{"formula": "Ga7BN8(021) surface", "sg": "Cm, no. 8", "case": "top layer N, then Ga4N3, from the bulk band edges", "xc": "DFT-HSE06", "conduction band minimum below the vacuum level [eV]": 2.16}
{"formula": "TiO2(B)", "sg": "C2/m", "case": "(110) surface, ending in O over O and Ti, from the bulk band edges", "experimental value": "TiO2 (phase not stated): electron affinity 4.8 eV (single crystal, (110) face, derived from measured work function minus bulk Fermi level depth, UPS and conductivity)", "xc": "DFT-r2SCAN", "conduction band minimum below the vacuum level [eV]": 4.58}
{"formula": "Ag3Ga2AlSe6(110) surface", "sg": "I-4, no. 82", "case": "top layer 3 Se, then Ag3Ga3, from the bulk band edges", "xc": "DFT-HSE06", "conduction band minimum below the vacuum level [eV]": 4.45}
{"formula": "scheelite-type gadolinium orthovanadate(110) surface", "case": "top layer half a layer of O, then half a layer of O and GdV, from the bulk band edges", "xc": "DFT-HSE06", "conduction band minimum below the vacuum level [eV]": 3.91}